Computed values

transition-state theory on rev-vdW-DF2//r2SCAN+rVV10 predicts that the reaction [C4H9O3P]H* + MoCl5 → [C4H9O3P]MoCl4* + HCl at a full inhibitor layer of butylphosphonic acid (bound by BuPO3H2 + OH* → PC4H10O3* + H2O; 3.4 per nm²), less one molecule per cell, on amorphous SiO2 with 4.1 OH per nm² (1.45 nm² cell, gas at 10 Pa) (remark: not checked against measurements; no saddle was found; one patch of a glass that a learned potential made; the products lie above the transition state; the slab has a lower form; with estimated vibrations) has a log10 of the reaction probability per collision (400 °C) of -1.0.
transition-state theory on rev-vdW-DF2//r2SCAN+rVV10 predicts that the reaction MeSH → CH3S* + H* (MeSH = methanethiol) on bare Mo(110) (1.12 nm² cell, gas at 10 Pa) (remark: this method missed its lab check on sticking probabilities; an upper limit; no saddle was found) has a log10 of the reaction probability per collision (250 °C) of 0.0.
transition-state theory on r2SCAN+rVV10 predicts that the reaction [C4H9S]* + W(CO)6 → [C4H9S]W(CO)5* + CO at a full inhibitor layer of butanethiol (bound by BuSH → C4H9S* + ½ H2; 5.6 per nm²), less one molecule per cell, on bare TiN(100) (1.78 nm² cell, gas at 10 Pa) (remark: not checked against measurements; a higher saddle may lie on the way; an unconfirmed saddle; the reference layer relaxed to a lower form; with estimated vibrations) has a log10 of the reaction probability per collision (250 °C) of -30.5.
transition-state theory on rev-vdW-DF2//r2SCAN+rVV10 predicts that the reaction [CH3S]* + MoCl5 → Cl* + [CH3S]MoCl4* at a full inhibitor layer of methanethiol (bound by MeSH → CH3S* + ½ H2; 8.1 per nm²) on bare W(110) (1.48 nm² cell, gas at 10 Pa) (remark: not checked against measurements; a lower path may exist; each molecule is taken to wait as the bound ion; from a constrained structure, not a true saddle; with estimated vibrations) has a log10 of the reaction probability per collision (400 °C) of -13.0.